Simulation summary

- cubic ordered InSb0.125As0.875 in F-43m, evaluated at temperature T = 600 K: r2SCAN+rVV10 frequency ω at which the normalized cumulative κL reaches 50% 29 cm-1, frequency ω at which the normalized cumulative κL reaches 90% 76 cm-1
- monoclinic Ba2CaCuGa2F14 in C2/c, evaluated at temperature T = 300 K: r2SCAN frequency ω at which the normalized cumulative κL reaches 50% 41 cm-1, frequency ω at which the normalized cumulative κL reaches 90% 156 cm-1
- monoclinic ordered Mg0.5Hg0.5S in Cm, evaluated at temperature T = 300 K: r2SCAN frequency ω at which the normalized cumulative κL reaches 50% 62 cm-1, frequency ω at which the normalized cumulative κL reaches 90% 156 cm-1
- tetragonal ordered Sr0.5Ca0.5S in P4/nmm, evaluated at temperature T = 600 K: r2SCAN+rVV10 frequency ω at which the normalized cumulative κL reaches 50% 70 cm-1, frequency ω at which the normalized cumulative κL reaches 90% 140 cm-1
- rhombohedral Sc6SeO12 in R-3, evaluated at temperature T = 300 K: r2SCAN frequency ω at which the normalized cumulative κL reaches 50% 92 cm-1, frequency ω at which the normalized cumulative κL reaches 90% 244 cm-1
- MgIn2O4 in P4122, at 600 K: r2SCAN frequency ω at which the normalized cumulative κL reaches 50% 50 cm-1, frequency ω at which the normalized cumulative κL reaches 90% 97 cm-1
- monoclinic NaSr2IO6 in P21/c, evaluated at temperature T = 600 K: r2SCAN frequency ω at which the normalized cumulative κL reaches 50% 49 cm-1, frequency ω at which the normalized cumulative κL reaches 90% 166 cm-1
- GaAlS3 in Cc, at 600 K: r2SCAN frequency ω at which the normalized cumulative κL reaches 50% 46 cm-1, frequency ω at which the normalized cumulative κL reaches 90% 103 cm-1
- brown phase BaNd2CuO5, evaluated at temperature T = 600 K: r2SCAN frequency ω at which the normalized cumulative κL reaches 50% 62 cm-1, frequency ω at which the normalized cumulative κL reaches 90% 320 cm-1
- monoclinic LaCuTe2 in P2/m, evaluated at temperature T = 300 K: r2SCAN+rVV10 frequency ω at which the normalized cumulative κL reaches 50% 31 cm-1, frequency ω at which the normalized cumulative κL reaches 90% 78 cm-1
- beta′-Mg9Si5, evaluated at temperature T = 600 K: r2SCAN frequency ω at which the normalized cumulative κL reaches 50% 60 cm-1, frequency ω at which the normalized cumulative κL reaches 90% 202 cm-1
- rhombohedral Cs3Y2Br9 in R-3c, evaluated at temperature T = 300 K: r2SCAN+rVV10 frequency ω at which the normalized cumulative κL reaches 50% 24 cm-1, frequency ω at which the normalized cumulative κL reaches 90% 202 cm-1